Compound & Symmetry & System & Functional & Remark & Result \\
\hline
orthorhombic OsCl$_{4}$ & Cmmm & neutral chlorine vacancy defect (VCl) (2-fold site), 30-atom simulation cell & r2SCAN+D3(BJ)-ATM & - & net μ$_{spin}$ per cell 1 μ_B; highest spin moment of any atom 1.746 μ_B \\
monoclinic AlCu$_{2}$TeSe$_{2}$ & Cm & chlorine on the tellurium site (ClTe), 1 of 6 replaced & HSE06 & - & D(E) averaged from about 0.4 eV below to about 0.4 eV above E$_{F}$ 0.396 states/eV per atom \\
SrSc4Zn5 & - & (110) film, about 7 Å thick (on the ordered crystal's own axes), with Ba for the outermost Sr & PBEsol & - & average nearest-neighbor distance 2.844 Å; thickness between the outermost atoms 6.537 Å; distance from a substituted site to the nearest host atom in the film 3.422 Å \\
Ti2Ge & P4/nmm & (100) surface, 11.0 Å film & optB88-vdW & - & D(E) averaged from about 0.2 eV below to about 0.2 eV above E$_{F}$ 1.288 states/eV per atom \\
tetragonal SnNi$_{2}$La$_{2}$(100) slab & P4/mbm & film 3.7 angstroms in thickness & HSE06 & - & calculated energy gap 0.00 eV \\
Y2TiPt3Al4 & P-4m2 & neutral Al-on-Pt antisite (8-fold site), 30-atom cell, from the pure elements & r2SCAN & - & ΔE$_{f}$ 1.50 eV \\
CaLa2CSn & P4/mmm & - & PBEsol & - & D(E) averaged from about 0.4 eV below to about 0.4 eV above E$_{F}$ 0.362 states/eV per atom \\
monoclinic Zn$_{2}$HgS$_{3}$(110) slab & P2$_{1}$ & film 11.4 angstroms in thickness & HISS & - & calculated minimum direct band gap 3.076 eV \\
monoclinic Cu$_{2}$AgO$_{4}$ & C2/c & cadmium on the copper site (CdCu), 1 of 8 replaced & r2SCAN & - & D(E) averaged from about 0.4 eV below to about 0.4 eV above E$_{F}$ 0.355 states/eV per atom \\
tetragonal AgAu$_{5}$ & P4/mmm & platinum on the silver site (PtAg), 1 of 4 replaced & AM05 & doubtful: it includes the strain energy of another functional's geometry & substitutional energy 0.18 eV \\
monoclinic Si$_{8}$CGe$_{7}$ & Cm & neutral germanium-on-silicon antisite defect (GeSi) (site 3 of 6), 32-atom simulation cell & HSE06 & - & calculated occupied-unoccupied gap 0.109 eV \\
monoclinic ZrTeSe$_{4}$ & C2/m & - & MACE-MPA-0+D3(BJ) (machine-learned potential) & - & ΔH$_{f}$ -0.66 eV/atom \\